Simulation summary

| Crystal | Symmetry | Functional | Remark | E_f [eV atom⁻¹] |
|---|---|---|---|---|
| Bi₂Fr₉Sb | Immm | HSE06 | - | -0.3 |
| Ni₂RuSi₄ | R3̄m | SCAN+rVV10 | - | -0.4 |
| CuPd₂Hf | P4/mmm | TPSS | doubtful: it includes the strain energy of another functional's geometry | -0.6 |
| RuLiO₃ | R3̄m | MACE-MPA-0 (machine-learned potential) | - | -1.2 |
| Pb₄Au₄Sr₃Ba | C2/m | TPSS | doubtful: it includes the strain energy of another functional's geometry | -0.5 |
| ordered InP₀.₄As₀.₆ | I4̄m2 | SOGGA11 | - | -0.2 |
| AlAu₂Ca | P6₃/mmc | PBEsol | - | -0.7 |
| URh2Si2 | P4/nmm | PET-OMat-S (machine-learned potential) | - | -0.8 |
| Pb₂FeLiO₆ | I4/m | r2SCAN | - | -1.3 |
| Au₃Ta | Pm3̄m | mBEEF | - | 0.3 |
| Rh₄Ir | I4/m | vdW-DF3-opt2 | - | 0.0 |
| Hf2OsIn | P4/mmm | PBEsol | - | -0.4 |
| Pb₄GeSe₃Te₂ | R3̄m | PBEsol | - | -0.4 |
| Sb₂STe₂ | P2/m | rev-vdW-DF2 | - | -0.2 |
| AuSi₂ | Pbca | LDA | doubtful: it includes the strain energy of another functional's geometry | 0.0 |
| RhNb | Cmmm | PBEsol | - | -0.4 |